DFT results

| formula | space group | system | method | remark | result |
|---|---|---|---|---|---|
| (11-20)-oriented HgCd2S2Se surface | P3m1 | thickness t = 8.5 Å | DFT (PBEsol) | - | ionisation energy 5.81 eV |
| AlB3N4 | P-6m2 | - | DFT-LDA | doubtful: the cell and its end members may not have kept one structure | energy of mixing ΔE_mix (reference states: BN and AlN, both in space group P-6m2) 636.1 meV/atom |
| NbWSe2S2 | Pm | - | PET-MAD-S 1.6 (machine-learned potential) | doubtful: it includes the strain energy of another functional's geometry | energy of mixing ΔE_mix (reference states: NbWS4 and NbWSe4, both in space group Pm) -7.218 meV/atom |
| GaIn3Te4 | Pm | two-dimensional crystal, 1 ML | PBE+D3(BJ) | - | conduction-band effective mass 0.19 m_0 |
| Pt2GeSi | P21/m | - | r2SCAN meta-GGA | - | density of states within about 0.2 eV of the Fermi energy 0.227 states/eV per atom |
| (110)-oriented AgNaO surface | F-43m | thickness t = 9.9 Å | RPBE | - | work function Φ 3.25 eV |
| (010)-oriented SrSO3 surface | P21/m | thickness t = 10.5 Å | r2SCAN meta-GGA | - | surface energy per unit area 0.65 J/m² |
| TiC2O6 | C222 | - | DFT (PBEsol) | - | atomic volume 11.4 Å³/atom |